Crystal	Space group	Case	Method	Calculated band gap [eV]	experiment
Te2Se	R3m	+2.4% biaxial strain in the (0001) plane	PBEsol+D3(BJ)	0.21	-
SrSe3	P-421m	on the lattice of SrS3	evGW0@r2SCAN	2.04	-
orthorhombic Mg4 S2 Se3 Zn1	Imm2, No. 44	(001) plane strained biaxially by -0.75%	r2SCAN+D4	3.24	-
SrFeCoSi2	I-4m2	+1.5% biaxial strain in the (001) plane	MS-B86bl	0.00	-
rhombohedral Ag1 Au1 La2	R3m, No. 160	-	DFT-PBEsol	0.00	-
hexagonal As1 La2 Pd2 Sn1	P-6m2, No. 187	at the lattice parameters of La2Pd2GeAs	DFT-r2SCAN	0.00	-
rutile SnO2	-	at a pressure of 10 GPa	DFT (LDA)	1.80	SnO2 (rutile, P42/mnm) at ambient pressure: band gap 3.7 eV
hexagonal N1 Re3	P-6m2, No. 187	-	DFT-HSE06	0.00	-